Calculated properties

HSEsol run on Cr1 Mo1 P2 [#187], P-6m2 order with 6% unlike pairs (remark: doubtful: it includes the strain energy of another functional's geometry) finished: energy measured from that of the P-6m2 ordering with an unlike-pair fraction of 12% = 3.338 meV per atom